Calculated properties

crystal	system	functional	result
the reactant complex of the gas-phase protolysis Rh(MeCp)(chd) + HCOOH → Rh(HCOO)(chd) + MeCpH	singlet; MeCpH: 1-methylcyclopentadiene, chd: 1,3-cyclohexadiene	ωB97X-D3(BJ)	H–C distance (bond formed in the reaction) 2.58 Å; MBO of the H–C bond that forms in the reaction 0.03
protonolysis reaction In(CH3)3(g) + CH3CH2OH(g) → In(CH3CH2O)(CH3)2(g) + CH4(g)	-	ωB97X-D3(BJ)	H-C distance (new bond, second product) 1.10 Å; Mayer bond order (MBO) of the newly formed H–C bond in the second product 1.00